r²SCAN predicts that orthorhombic Ga3RhRu2 (space group Cmmm) has a mean Ru Bader volume of 16.2 Å3, a mean Rh Bader volume of 16.2 Å3 and a mean Ga Bader volume of 10.7 Å3.
r²SCAN gives VFe2Ni (space group R-3m) a mean V Bader volume of 9.9 Å3, a mean Fe Bader volume of 12.3 Å3 and a mean Ni Bader volume of 12.3 Å3.
r²SCAN predicts that ZrCuZn (space group Immm) has a mean Zr Bader volume of 15.0 Å3, a mean Cu Bader volume of 16.2 Å3 and a mean Zn Bader volume of 16.2 Å3.
r2SCAN+rVV10 predicts that NaLaI4 (space group P2/m) has a mean Na Bader volume of 10.1 Å3, a mean La Bader volume of 23.1 Å3 and a mean I Bader volume of 54.0 Å3.
r2SCAN+rVV10 gives monoclinic phosphorus trioxide (space group P21/c) a mean P Bader volume of 14.0 Å3 and a mean O Bader volume of 15.1 Å3.
r2SCAN+rVV10 predicts that monoclinic LiO8 (space group P2/m) has a mean Li Bader volume of 3.0 Å3 and a mean O Bader volume of 12.7 Å3.
r²SCAN gives RbTl2MgF5 (space group Immm) a mean Rb Bader volume of 25.5 Å3, a mean Tl Bader volume of 28.9 Å3, a mean Mg Bader volume of 4.4 Å3 and a mean F Bader volume of 14.7 Å3.
r2SCAN+U predicts that triclinic Fe3Ca2O8 (space group P-1) has a mean Ca Bader volume of 12.2 Å3, a mean Fe Bader volume of 7.2 Å3 and a mean O Bader volume of 13.9 Å3.